- In3AgAu3Sb2 (I-4m2), -3% isotropic strain within the (110) plane: DFT-PBEsol cell volume per atom 23.1 Å3/atom
- Pd3LaB (Pm-3m): DFT-HSE06 theoretical E_gap 0.00 eV
- MgScRhPt (P-42m): DFT-PBEsol cell volume per atom 15.8 Å3/atom
- ZnLiNaS2 (Cm), constrained to the NaLiMnS2 lattice: DFT-PBEsol K0 42 GPa
- Ni6HfGe6 (P6/mmm): DFT-PBEsol K0 172 GPa
- TaRh (Pnma): PET-MAD-S 1.6 (machine-learned potential) (remark: without LO-TO splitting) highest-frequency Γ mode without LO–TO splitting 218 cm⁻¹
- Al5BNP3As2 (Pm): DFT-HSE06 cell volume per atom 17.6 Å3/atom
- In3Y6O2 (I4/mmm), +1.6% isotropic strain within the (001) plane: DFT-HSE06 theoretical E_gap 0.00 eV
- BiNiNO (P4/nmm), under 6 GPa pressure: N12 average DOS within approximately ±0.2 eV of the Fermi level 0.244 states/eV per atom
- Zr2NiSi3 (Fmmm): DFT (LDA) average DOS within approximately ±0.4 eV of the Fermi level 0.285 states/eV per atom
- CuRh2Hf (P4/mmm): mBEEF theoretical E_gap 0.00 eV
- ordered Al0.25Ga0.75SCl (Cm): EV93 (remark: doubtful) hole eff. mass (directional harmonic avg.) 2.107 m_e
- IrMoTaMn (P-43m): rVV10 aggregate shear-wave velocity VS 2.470 km/s, θD^el 330.2 K
- C12H10Cl2HgN2O4 (P-1): SCAN theoretical smallest valence-to-conduction band gap at the same k-point 2.751 eV
- NiTaGe (Pnma): DFT-r2SCAN R at 589 nm 50.22 %, refractive index n (λ = 589 nm) 3.743, absorption index k at 589 nm 2.753, refractive index n (λ = 193 nm) 2.100, absorption index k at 193 nm 2.207
- BiSc4TeSeS (P2/m): DFT-PBEsol enthalpy of formation -1.40 eV/atom